First-principles data

CoNi (space group R-3m)
functional: DFT (PBEsol)
near-Fermi-level density of states (DOS, window half-width ≈ 0.2 eV): 1.076 states/eV per atom
average electron speed at the Fermi level: 3.459 10⁵ m/s
degree of spin polarisation around E<sub>F</sub>: -70.57 %
maximum local spin moment: 1.640 μB
relative total energy (P4/nmm phase taken as zero): 8.71 meV/atom
lab value: CoNi (Fm-3m): ordered moment = 1.8 μB (for Co, neutron diffraction)

CaCoS2O8 (space group C2/m), +1% uniaxial strain along [100]
functional: r2SCANh
calculated E<sub>gap</sub>: 3.70 eV